First-principles data

| formula | space group | case | theory | result |
|---|---|---|---|---|
| Au4PdSr | F-43m | - | LAK | density of states within about 0.2 eV of the Fermi level 0.226 states/eV per atom |
| Ga2PtV | P4/mmm | - | HSE06 hybrid DFT | volume 14.3 Å³ per atom |
| BiIn4P2Sb | P-4m2 | - | HISS | volume 30.1 Å³ per atom |
| ordered Hf0.5Zr0.5PtS3Se | Cm | - | HSE06+D3(BJ) | calculated band gap 0.61 eV |
| CsZnSbBr5Cl | P1 | - | DFT (PBEsol) | shear modulus (Hill average) 4.72 GPa; Young's modulus (Hill average) 12.71 GPa; highest zone-centre vibration of the computed cell 218.5 cm⁻¹; energy of mixing from CsZnSbCl6 and CsZnSbBr6 in the P312 structure -0.246 meV/atom; Poisson's ratio (Hill average) 0.345; longitudinal speed of sound in a polycrystal 2.298 km/s |
| HfK2Se4Sn | P2/m | applied [100]–[010] shear of +1.12% | r2SCAN+SOC | energy relative to the unstrained cell 0.349 meV/atom; shear stress 0.354 GPa |
| Au2Cd2MgY | P-3m1 | - | HSE06 hybrid DFT | density of states within about 0.2 eV of the Fermi level 0.400 states/eV per atom |
| Al3As3Ga4P4 | R3m | - | HSE06 hybrid DFT | calculated band gap 1.94 eV |
| Al3RhTi2 | P3m1 | - | AM05 | formation energy -0.32 eV per atom |
| HfPd2 | P6/mmm | - | DFT (PBEsol) | formation energy -0.53 eV per atom |
| GaMg2Ru | P63/mmc | - | rSCAN | density of states within about 0.2 eV of the Fermi level 0.476 states/eV per atom |
| AlAsGa2Sb2 | P3m1 | same cell size and shape as Ga2AlPSb2 | HSE12s | calculated smallest direct gap 0.324 eV |